Computed values

Formula  Space group  System  Functional  Remark  Result
Mg2Pb5S5Se2  Cm  -  PET-OMat-S (machine-learned potential)  -  wavenumber of the lowest-lying optical phonon at the Brillouin zone centre (negative if imaginary) 33.85 cm⁻¹
Pd2CuGa  P4/mmm  -  r²SCAN  -  wavenumber of the lowest-lying optical phonon at the Brillouin zone centre (negative if imaginary) 110.6 cm⁻¹
Li7Cu  C2/m  -  PBEsol  -  wavenumber of the lowest-lying optical phonon at the Brillouin zone centre (negative if imaginary) 75.39 cm⁻¹
BeAg2GeO4  I-4  -  SevenNet-0 (machine-learned potential)  -  wavenumber of the lowest-lying optical phonon at the Brillouin zone centre (negative if imaginary) 52.77 cm⁻¹
Hg2PoTe  P4/mmm  +2% uniaxial strain along [110]  HSE12  -  wavenumber of the lowest-lying optical phonon at the Brillouin zone centre (negative if imaginary) 12.57 cm⁻¹
C34H42N6NiS4  P-1  at 3 GPa  rVV10  doubtful: the cell isn't fully relaxed  wavenumber of the lowest-lying optical phonon at the Brillouin zone centre (negative if imaginary) 28.88 cm⁻¹
TiRuCoCu  Pmmm  -  MACE-MPA-0 (machine-learned potential)  doubtful: it relaxed to a cell whose proportions differ from the given one's by over 8%  wavenumber of the lowest-lying optical phonon at the Brillouin zone centre (negative if imaginary) 127.5 cm⁻¹
CoAg5  Cmmm  -  PBEsol  not the ground state  wavenumber of the lowest-lying optical phonon at the Brillouin zone centre (negative if imaginary) 102.5 cm⁻¹
Rb3TaSeTe3  R3m  -  PBEsol  -  wavenumber of the lowest-lying optical phonon at the Brillouin zone centre (negative if imaginary) 36.25 cm⁻¹
UAl3 (uranium trialuminide)  Pm-3m  -  HSE06  not the ground state; doubtful  wavenumber of the lowest-lying optical phonon at the Brillouin zone centre (negative if imaginary) 166.3 cm⁻¹
C4H10Cl2N6O4Zn  P21/c  -  r²SCAN  -  wavenumber of the lowest-lying optical phonon at the Brillouin zone centre (negative if imaginary) 34.98 cm⁻¹; average ε_∞ 2.664; polarization-averaged long-wavelength refractive index 1.632
SrAuGe3  I4mm  -  r²SCAN  -  wavenumber of the lowest-lying optical phonon at the Brillouin zone centre (negative if imaginary) 72.81 cm⁻¹